amorphous In-Ga-Zn oxide (In:Ga:Zn = 1:2:1), O atom (bonded to 1 In and 2 Ga; 3.32 Å from the defect) at an O vacancy (charge 0; the missing O was bonded to 3 In and 1 Ga; nearest metals In at 1.3 Å, Ga at 2.0 Å, In at 2.4 Å, In at 2.5 Å and Zn at 3.1 Å); r2SCAN (remark: not checked against measurements; a learned potential made the glass; with the core hole its sign may differ); initial-state O 1s core-level binding energy shift relative to the O average in the defect-free film 0.28 eV; change in the atom's initial-state O 1s binding energy on introducing the defect -0.18 eV
amorphous In-Ga-Zn oxide (In:Ga:Zn = 4:2:3), defect-free, quenched sample 3; HSE06 ΔSCF on r²SCAN geometries (remark: such values missed their lab check; a learned potential made the glass); shift of the mean ΔBE (O 1s − In 3d) from its value in crystalline In2O3 0.14 eV; offset of the mean oxygen 1s minus gallium 2p binding-energy difference from the crystalline beta-Ga2O3 value -0.21 eV; shift of the mean ΔBE (O 1s − Zn 2p) from its value in crystalline ZnO -0.17 eV
Fe in Im-3m, cleavage through a sheet of Ni on Fe sites in the (110) plane, 4.55 Ni per nm² or 1 per 4 primitive cells of the plane, neutral cell, cut between atomic planes 1.97 Å apart, with Ni in the crystal before cleaving; PBEsol; Bader charge on Ni -0.30 e; closest Ni-Fe contact 2.415 Å; local magnetic moment on Ni 0.93 μB; dilation normal to the plane of the sheet 0.04 Å
bare m-WO3(001) with adsorbed HCl, intact molecule, surface coverage 0.92 nm^-2; rev-vdW-DF2//r²SCAN+rVV10 (remark: not checked against measurements); energy of adsorption, negative when adsorption is favorable -0.54 eV
the reaction Ni(acac)2* → Ni(CH3C(O)CC(CH3)O)(acac)* + H* on Al/Ni-terminated NiAl(110) precovered with 7.3 CH3 per nm², 1.64 nm² cell, acac: acetylacetonate; optB88-vdW//rev-vdW-DF2 (remark: the same calculation in rev-vdW-DF2 missed its lab check on clean surfaces' barriers); energy barrier for the surface reaction from the adsorbed initial state 2.29 eV; ETS relative to the gas-phase reactant 1.16 eV
alpha-aluminum oxide in R-3c, vacant oxygen site, charge -1, spin 1/2, about C1 symmetry, nucleus: Al with 3 O at 1.92 to 2.03 Å, 2.68 Å from the atom with the most spin; DD-PBE0 on HSE06 geometries (remark: this charge is never the stable one); ²⁷Al CQ 11.7 MHz; ∫(ρ↑ − ρ↓) dV over the atom's Voronoi cell 0.220 electrons
reaction GeH(GeH3)F-GeH3 + OH⁻ (Ge-Ge cleavage, aqueous, Ge cluster model), extra explicit waters: 3, etchant: 1 M, mechanism: associative; PBE0-D3(BJ)/SMD//B3LYP-D4 (remark: this method missed its lab check; the change with temperature is unreliable; ωB97M-V's barriers for Ge and SiGe are far above those from measured etch rates); log₁₀(k_TST/s⁻¹) per bond (80 °C, [etchant] = 1 M) -0.6
low-density amorphous InGaZnO4 (5.53 g/cm³), O atom (neighbours In at 2.06 Å (which has 6 O), In at 2.14 Å (5 O), In at 2.16 Å (6 O), In at 2.42 Å (6 O)), defect-free, melt-quenched sample 4, broadened by 1 eV, energy scale aligned to the experimental peak of ZnO; r²SCAN with half a core hole (remark: such values missed their lab check; a learned potential made the glass); leading-edge position of the O K-edge XAS at σ_abs = 0.25 Mb 531.33 eV; absorption-weighted mean photon energy ⟨E⟩ at the O K edge from 528 to 548 eV 538.57 eV; location of the 1st of 4 maxima in the O K-edge absorption cross-section 533.4 eV; O K-edge absorption peak energy (2nd of 4 peaks) 537.0 eV; O K-edge photoabsorption peak location (no. 3 of 4) 539.6 eV; photon energy of the 4th of 4 absorption maxima at the oxygen K edge 542.1 eV
the reaction SiFI* → SiF* + I* on Si/Ti-terminated C54-TiSi2(131) (axes a < b < c); harmonic transition-state theory on r²SCAN+rVV10//rev-vdW-DF2 (remark: the same calculation in rev-vdW-DF2 missed its lab check on barriers; no saddle was found on the path); log10 k_fwd (s⁻¹) at 200 °C 12.4; log10 k_fwd (s⁻¹) at 300 °C 12.6; log10 k_fwd (s⁻¹) at 400 °C 12.7; log₁₀(k_−1/s⁻¹), reverse step, per site with θ = 1 for each reacting adsorbate, T = 300 °C 10.2
gaseous ZnEt(OH), name: ethyl(hydroxo)zinc; ωB97M-V//ωB97X-D3(BJ) (remark: not checked against measurements; the ion is at best metastable); adiabatic EA -0.23 eV; vertical electron detachment energy of the anion 0.35 eV
I_Si in MoSi2(112) (tetragonal phase, Si termination, depth 0.5 Å), I displaced from the lattice site after relaxation; r²SCAN+rVV10 on rescaled rev-vdW-DF2 geometries (remark: the same calculation in rev-vdW-DF2 missed its lab check on pure metals); I_Si defect formation energy with chemical potentials fixed by gas-phase HI minus ½ H2 for I and the elemental solid for Si -0.66 eV; segregation energy relative to the equivalent site 4.4 Å below the surface (negative if this site is favored) -4.80 eV
Cu at the Σ5 (001) twist grain boundary in fcc Ir, one solute atom per 0.74 nm²; PBEsol (remark: only its sign in r2SCAN was checked against measurements); ΔW_sep per solute atom (Rice-Wang), as-cleaved solute site, negative for embrittlement -0.46 eV
acid dissociation [MoO(OH)3(H2O)] ⇌ [MoO(OH)4]⁻ + H⁺ in water; r²SCAN-D4/SMD//B3LYP-D4 with 12 explicit outer waters (remark: the same calculation in ωB97M-V/SMD missed its lab check; the method's mean absolute error on like measurements is 2.6 log units); acid dissociation constant (pKa) at 25 °C 2.8
interstitial H near the interface of HfO2/SiO2 on Si(001), 6.5 Å into the Si from interface 1, the upper (001) face of Si against SiO2, bonded to 2 Si at charge +1, bonded to 1 Si at charge -1, Fermi level at the VBM of Si, against H2 molecules; r2SCAN (remark: one site in one model; not checked against measurements); formation energy, charge state 0 1.62 eV; formation energy, charge state -1 2.15 eV
[Ni(OH)2(H2O)4]+ in water, octahedrally coordinated, doublet spin state; B3LYP-D4/C-PCM with no outer waters; shortest bond distance r(Ni–OH) 1.827 Å; length of the longest nickel–hydroxide bond 1.833 Å; shortest Ni–O(water) distance 1.996 Å; longest Ni–O(H2O) bond 2.148 Å
Sb adatom on a freestanding 2H-MoSe2 monolayer; r²SCAN+rVV10 + SOC (remark: such values missed their lab check); donor level (1+/0) above Ev 0.22 eV; donor level (1+/0) below Ec 1.24 eV; ε(+1/0) vs. vacuum -5.26 eV; acceptor level (0/1-) above Ev 1.61 eV; acceptor level (0/1-) below Ec -0.15 eV; ε(0/-1) vs. vacuum -3.87 eV